Simulation summary

When a surface Zr atom (bonded to 7 O, and to F of the adsorbate; 1.6 Å below the adsorbate-free surface's top heavy atom) beside reacted SiF4 (split into F3Si (on O and Zr) and F (on Zr)) on bare monoclinic ZrO2(-111) (coverage 0.75 per nm²) is calculated with HSE06 ΔSCF on r2SCAN+rVV10 geometries (remark: its lab check passed, but had no case like this; its calibration, in a metal, may not carry over; other products may be lower; less sure for a transition metal in a compound), the Zr 3d5/2 BE (vs. E_vac of the adsorbate-free surface, one-point calibration to experiment) is 187.04 eV.